Simulation summary

| Crystal | System | Functional | Remark | Result |
|---|---|---|---|---|
| Cd-doped GaP (F-43m, 3.9×10²⁰ cm⁻³, 1.56% of Ga sites substituted) | periodic neutral impurities, r2SCAN lattice of the undoped host, spin-orbit coupling neglected | r²SCAN | not checked against measurements | hole Fermi energy measured down from the top of the valence band 0.129 eV; depth of the Fermi level below the CBM 1.921 eV |
| AlSb (F-43m) with a substitutional beryllium concentration of 1.1×10²¹ cm⁻³ (6.25% of the aluminum sublattice) | periodically repeated neutral impurity, at the pure host's r2SCAN+rVV10 lattice constants, SOC not included | LAK on r2SCAN geometries | not checked against measurements | E_VBM − E_F (pristine host, rigid bands, equal hole concentration) 0.281 eV; DOS at the Fermi level in the rigid-band approximation (undoped host, same hole density) 6.1e+21 per eV per cm³ |
| Si-doped AlAs (F-43m, 6.8×10²⁰ cm⁻³, 3.12% of As sites substituted) | periodic neutral impurities, r2SCAN lattice of the undoped host, spin-orbit coupling neglected | TASK on r2SCAN geometries | not checked against measurements | E_VBM − E_F (pristine host, rigid bands, equal hole concentration) 0.145 eV; DOS at the Fermi level in the rigid-band approximation (undoped host, same hole density) 6.9e+21 per eV per cm³ |
| BP (F-43m) with a substitutional silicon concentration of 2.7×10²¹ cm⁻³ (6.25% of the phosphorus sublattice) | periodic neutral impurities, r2SCAN lattice of the undoped host, spin-orbit coupling neglected | HSE06 on r2SCAN geometries | not checked against measurements | VBM position above E_F in the charged, jellium-compensated undoped cell with the same hole count 0.577 eV |
| Mo-site-doped 2H-MoTe2 (P63/mmc) with an atomic ratio V/(Mo + V) of 4.17% (5.4×10²⁰ cm⁻³) | bulk layered structure, periodically repeated neutral impurities, r2SCAN+rVV10 lattice of the pure host, spin-orbit coupling not included | TASK on r2SCAN+rVV10 geometries | not checked against measurements | E_VBM − E_F (pristine host, rigid bands, equal hole concentration) 0.131 eV; DOS at the Fermi level in the rigid-band approximation (undoped host, same hole density) 7.9e+21 per eV per cm³ |
| Te-site-doped 2H-MoTe2 (P63/mmc) with an atomic ratio Sb/(Te + Sb) of 2.08% (5.4×10²⁰ cm⁻³) | bulk layered structure, periodically repeated neutral impurities, r2SCAN+rVV10 lattice of the pure host, spin-orbit coupling not included | HSE06 on r2SCAN+rVV10 geometries | not checked against measurements; the sampled k-points may miss some valleys | VBM position above E_F in the charged, jellium-compensated undoped cell with the same hole count 0.146 eV |
| Be-doped AlAs (F-43m, 3.4×10²⁰ cm⁻³, 1.56% of Al sites substituted) | periodic neutral impurities, r2SCAN lattice of the undoped host, spin-orbit coupling neglected | r²SCAN | not checked against measurements | E_VBM − E_F (pristine host, rigid bands, equal hole concentration) 0.090 eV; DOS at the Fermi level in the rigid-band approximation (undoped host, same hole density) 5.6e+21 per eV per cm³ |
| Si (Fd-3m) with Be on 1.56% of the Si sites (7.7×10²⁰ cm⁻³) | periodic array of neutral dopants, at the undoped r2SCAN lattice, no spin-orbit coupling | HSE06 on r2SCAN geometries | not checked against measurements | hole Fermi energy measured down from the top of the valence band 0.355 eV; depth of the Fermi level below the CBM 1.331 eV |
| InSb (F-43m) with Be on 6.25% of the In sites (9.0×10²⁰ cm⁻³) | periodic array of neutral dopants, at the undoped r2SCAN+rVV10 lattice, no spin-orbit coupling | r²SCAN | not checked against measurements | VBM position above E_F in the charged, jellium-compensated undoped cell with the same hole count 0.305 eV |
| ZnTe (F-43m) with Li on 6.25% of the Zn sites (1.1×10²¹ cm⁻³) | periodic array of neutral dopants, at the undoped r2SCAN+rVV10 lattice, no spin-orbit coupling | LAK on r2SCAN geometries | not checked against measurements | E_VBM − E_F (pristine host, rigid bands, equal hole concentration) 0.252 eV; DOS at the Fermi level in the rigid-band approximation (undoped host, same hole density) 7e+21 per eV per cm³ |
| P-4m2 GaAlAs2 with 3.4×10²⁰ Mg atoms/cm³ occupying 3.12% of the Al positions | non-SOC calculation, ordered alloy host at its undoped r2SCAN lattice constants, periodic neutral impurity array | LAK on r2SCAN geometries | not checked against measurements | E_VBM − E_F (pristine host, rigid bands, equal hole concentration) 0.120 eV; DOS at the Fermi level in the rigid-band approximation (undoped host, same hole density) 4.6e+21 per eV per cm³ |
| InAlP2 (P-4m2) with Be on 3.12% of the In sites (3.4×10²⁰ cm⁻³) | ordered alloy, periodic array of neutral dopants, at the undoped r2SCAN lattice, no spin-orbit coupling | r²SCAN | not checked against measurements | E_VBM − E_F (pristine host, rigid bands, equal hole concentration) 0.151 eV; DOS at the Fermi level in the rigid-band approximation (undoped host, same hole density) 4.2e+21 per eV per cm³ |
| ZnSe (F-43m) with a substitutional phosphorus concentration of 1.4×10²¹ cm⁻³ (6.25% of the selenium sublattice) | periodic neutral impurities, r2SCAN lattice of the undoped host, spin-orbit coupling neglected | TASK on r2SCAN geometries | not checked against measurements | VBM position above E_F in the charged, jellium-compensated undoped cell with the same hole count 0.226 eV |
| Si-doped AlSb (F-43m, 5.4×10²⁰ cm⁻³, 3.12% of Sb sites substituted) | periodically repeated neutral impurity, at the pure host's r2SCAN+rVV10 lattice constants, SOC not included | TASK on r2SCAN geometries | not checked against measurements | E_VBM − E_F (pristine host, rigid bands, equal hole concentration) 0.181 eV; DOS at the Fermi level in the rigid-band approximation (undoped host, same hole density) 4.5e+21 per eV per cm³ |
| Sb-doped CdTe (F-43m, 4.5×10²⁰ cm⁻³, 3.12% of Te sites substituted) | periodically repeated neutral impurity, at the pure host's r2SCAN+rVV10 lattice constants, SOC not included | TASK on r2SCAN geometries | not checked against measurements | hole Fermi energy measured down from the top of the valence band 0.092 eV; depth of the Fermi level below the CBM 1.967 eV |
| N-doped CdTe (F-43m, 4.5×10²⁰ cm⁻³, 3.12% of Te sites substituted) | periodically repeated neutral impurity, at the pure host's r2SCAN+rVV10 lattice constants, SOC not included | LAK on r2SCAN geometries | not checked against measurements | hole Fermi energy measured down from the top of the valence band 0.110 eV; depth of the Fermi level below the CBM 1.282 eV |